DFT results

With LDA, we obtain for a neutral Ge vacancy (site 1 of 5) in Ge5Si7 (space group P3m1) (36-atom cell) (remark: doubtful) a total spin magnetic moment of the cell of 0.489 Bohr magnetons and a maximum local spin moment of 0.076 Bohr magnetons.

With HSE06@PBE, we obtain for In3P2As(1 0 0) surface (space group #119) (4.2 Å film) a calculated lowest direct bandgap of 2.329 eV.

Calculations on manganese(II) telluride(11-20) surface (space group #194) (8.1 Å film) with GGA-PBEsol yield a total magnetic moment per atom of 1.5 μ_B/atom.

Calculations on a 2D slab of cadmium(II) chloride (space group #166) (2 layers) with r2SCAN+D4 yield an EA of 3.9 eV.